Calculated properties

formula; system; method; remark; E_max of the proposed path vs. gas-phase reactant [eV]
MoOCl₄(ads) → MoOCl₃(ads) + Cl(ads) on Mo(110) at an O precoverage of 6.2 nm⁻²; lateral cell area: 1.12 nm²; rev-vdW-DF2; "this method missed its lab check on clean surfaces' barriers; no saddle, as the path falls straight to the products"; -4.87